Calculated properties

Pb2Ru2LaSr (P4mm); PET-OMAD-S (machine-learned potential); ΔE_f: -0.19 eV atom⁻¹